Simulation summary

1. Rh<sub>2</sub>Ca<sub>4</sub>Ba [Ima2]: DFT-r2SCAN volume 32.4 Å³ per atom
2. Ni5IrCu2 [Immm]: DFT-r2SCAN volume 11.3 Å³ per atom
3. Al<sub>2</sub>Ga<sub>2</sub>Sr<sub>3</sub> [C2/m]: DFT-r2SCAN volume 29.9 Å³ per atom
4. InYLa<sub>2</sub> [I4/mmm]: DFT-r2SCAN volume 31.3 Å³ per atom